crystal & space group & system & functional & remark & min. I–1NN distance [Å] & maximum first-shell bond length around iodine [Å] \\
\hline
CdI3 & C2 & - & r2SCAN meta-GGA & - & 2.817 & 2.938 \\
FeCoPI & - & free-standing 2D crystal, under an in-plane biaxial strain of +1% & r2SCAN meta-GGA & doubtful & 2.467 & 2.480 \\